Calculated properties

| Compound | Case | Theory | Remark | QTAIM charge of the reacting Mo atom at the transition state [e] | QTAIM charge of the reacting H atom at the transition state [e] |
|---|---|---|---|---|---|
| amorphous MoO3, OH coverage 4.1 nm⁻² (native MoOx model) | reaction C6H11O* + H* → C6H12O at a full inhibitor layer of 3-hexyne (bound by hexyne + H* → C6H11*; 2.7 per nm²), cell footprint 1.46 nm² | r2SCAN+rVV10 | one patch of a glass that a learned potential made; the reference surface relaxed to a lower form | 2.78 | 0.64 |